Formula & Functional & Remark & Binding energy (at its deepest site, against the free atom, positive if bound) [eV] & Energy relative to the free atom (at the transition state for passing through) [eV] & Energy relative to bulk Ag (at its deepest site) [eV] & Energy relative to bulk Ag (at the transition state for passing through) [eV] \\
\hline
one silver atom on an unsupported, defect-free monolayer of 1H-MoSe2 & r2SCAN+rVV10 & this method missed its lab check & 0.84 & 3.19 & 2.32 & 6.35 \\